Simulation summary

Within r²SCAN, neutral antisite S on the Pb sublattice (S_Pb) in PbN2S2 (space group P212121) (supercell size: 40 atoms, reference: pure elements) (remark: doubtful: it includes the strain energy of another functional's geometry) is found to have an E$_{f}$ of 2.7 eV.
Within HISS, a neutral native strontium interstitial in tetragonal Sr$_{2}$Pd$_{4}$SnSb$_{3}$ (space group P-4m2, #115) (periodic cell with 30 atoms) is found to have a D(E) averaged from about 0.4 eV below to about 0.4 eV above E$_{F}$ of 0.346 states/eV per atom.
Within PET-OMAD-S (machine-learned potential), Cu6Hf2ZrAs6 (space group P-31m) is found to have a V/N of 17 Å3/atom.
Within GGA-PBEsol, Y substituting for Lu in LaLuO3 (space group Pnma) (1 in 8) is found to have a ΔE$_{sub}$ of 0.1 eV.